Calculated properties

Task: estimate the DFT (r2SCAN) result for orthorhombic perovskite zinc metagermanate.
Answer: average linear TEC at T = 100 K 3.3 10⁻⁶/K, average linear TEC at T = 200 K 6.4 10⁻⁶/K, average linear TEC at T = 300 K 8.2 10⁻⁶/K, average linear TEC at T = 400 K 9.1 10⁻⁶/K, average linear TEC at T = 500 K 9.6 10⁻⁶/K and average linear TEC at T = 700 K 10.1 10⁻⁶/K